Computed values

crystal & functional & shortest bond from adsorbate O to surface Ir [Å] & longest O-C bond length within the adsorbate [Å] & C-H bond length within the adsorbate [Å] & O-H bond length within the adsorbate [Å] \\
\hline
HCOOH* on Ir(100) & rev-vdW-DF2 & 2.13 & 1.30 & 1.10 & 1.02 \\